r2SCAN gives Au2AgIn (Fm-3m) a states at Fermi level with spin-orbit coupling of 0.27 per eV per atom. r2SCAN predicts that ordered Hf0.25Ti0.75Mn2 (P3m1) has a states at Fermi level with spin-orbit coupling of 0.54 per eV per atom and a cohesive energy with spin-orbit coupling of 3.96 eV/atom. r2SCAN gives Sc2TiTaN4 (P2/m) a states at Fermi level with spin-orbit coupling of 0.34 per eV per atom and a cohesive energy with spin-orbit coupling of 6.82 eV/atom. r2SCAN gives Ta6CoRu5 (C2/m) a states at Fermi level with spin-orbit coupling of 0.55 per eV per atom and a cohesive energy with spin-orbit coupling of 7.05 eV/atom. r2SCAN predicts that Fe2Rh3Pt2 (Cmmm) has a states at Fermi level with spin-orbit coupling of 0.94 per eV per atom and a cohesive energy with spin-orbit coupling of 5.15 eV/atom. r2SCAN+rVV10 gives BaAuSn2As (Cmcm) a states at Fermi level with spin-orbit coupling of 0.29 per eV per atom. r2SCAN predicts that Pd4Pt5Al4 (I4/m) has a states at Fermi level with spin-orbit coupling of 0.34 per eV per atom. r2SCAN gives La3Hg2 (I4/mmm) a states at Fermi level with spin-orbit coupling of 0.92 per eV per atom.